Computed values

| Formula | Case | Method | Remark | Forward activation energy, maximum minimum-to-transition-state rise [eV] |
|---|---|---|---|---|
| hydroxylated hexagonal La2O3(0001), with 10.0 OH per nm² | reaction OH* + EtSH → SEt* + H2O (surface group's replacement), 1.20 nm² cell | RPBE//r2SCAN+rVV10 | not checked against measurements; a barrierless path may exist; a higher saddle may lie on the way; a lower path may exist; the product isn't quite the equation's; the saddle covers only a later part of the step | 0.10 |